First-principles data

Al(N(CH3)2)2I adsorbed on Al/Cu-terminated θ-CuAl2(101) / detailed balance with unit sticking on rev-vdW-DF2 (remark: this method missed its lab check on binding energies) / log10(k$_{des}$/s⁻¹) at 200 °C: -5.8 / log10(k$_{des}$/s⁻¹) at 300 °C: -1.3 / log10(k$_{des}$/s⁻¹) at 400 °C: 1.8
adsorbed AlCl on Rh(100) / detailed balance with unit sticking on optB88-vdW//rev-vdW-DF2 (remark: the same calculation in rev-vdW-DF2 missed its lab check on binding energies) / log10(k$_{des}$/s⁻¹) at 200 °C: -23.0 / log10(k$_{des}$/s⁻¹) at 300 °C: -16.3 / log10(k$_{des}$/s⁻¹) at 400 °C: -11.6